* asymmetric 48.9° grain boundary (1 -4 0)/(-10 -2 7) (Σ51) in CsCl-type IrAl: LAK + Landauer transport (remark: the same calculation in r2SCAN missed its lab check on pure metals' clean boundaries; may not be converged) area-specific resistance 10.5 fΩ m², average electron reflection coefficient, incident from the (1 -4 0) grain 75.2 %, average electron reflection coefficient, incident from the (-10 -2 7) grain 74.7 %, specific Landauer conductance (per unit area) 0.07108 ×10¹⁵ S/m²
* reaction Ti(CH3C(CH2)CH3)CpCl2* → TiCpCl2* + CH3C(CH2)CH3* on Al-terminated γ-TiAl(110): rev-vdW-DF2 (remark: this method puts whole depositions too far uphill) reaction energy relative to isolated adsorbed species, without coadsorbate interactions -1.04 eV